Simulation summary

CH3CH2OH* dissociation into CH3CHOH* + H* on the Ru(0001) surface at an acac coverage of 2.5 nm⁻², 1.59 nm² cell, acac: acetylacetonate by rev-vdW-DF2 (remark: this method missed its lab check on clean surfaces' barriers) -> forward activation barrier from the adsorbed reactant 0.89 eV, activation barrier for the back reaction starting from separately adsorbed products 0.83 eV
*RhCl(PF3)2 → *Rh(PF3)2 + *Cl on Rh(211) predosed with boron to 11.2 atoms nm⁻², 1.78 nm² cell by optB88-vdW//rev-vdW-DF2 (remark: the same calculation in rev-vdW-DF2 missed its lab check on clean surfaces' barriers; the surface itself rearranges; a bond is so stretched that an adsorbate may be little more than its pieces; it may split as it lands; only an estimate, as no saddle converged) -> forward activation barrier from the adsorbed reactant 0.23 eV
Ir(acac)(CO)2* → Ir(CO)2* + acac* on Ir(211) with 2.2 Si per nm² preadsorbed, 1.82 nm² cell, acac: acetylacetonate by optB88-vdW//rev-vdW-DF2 (remark: the same calculation in rev-vdW-DF2 missed its lab check on clean surfaces' barriers; the saddle has no imaginary mode on a rigid slab) -> forward activation barrier from the adsorbed reactant 0.72 eV, energy of the activated complex relative to the reactant in the gas phase -2.60 eV
*CH3CH2I → *CH3CHI + *H on Mo(110) predosed with iodine to 5.3 atoms nm⁻², 1.12 nm² cell by rev-vdW-DF2 (remark: this method missed its lab check on clean surfaces' barriers; the barrier may be too high, as the path starts above the reactants' lowest state; the layer rearranges into a higher form than its reference, and a lower one may exist) -> forward activation barrier from the adsorbed reactant 1.18 eV, energy of the activated complex relative to the reactant in the gas phase 0.41 eV
Al(C2H5)3* dissociation into Al(C2H5)2* and C2H5* on the Al/Ru-terminated RuAl(110) surface by RPBE//rev-vdW-DF2 -> forward activation barrier from the adsorbed reactant 0.31 eV, energy of the activated complex relative to the reactant in the gas phase -0.25 eV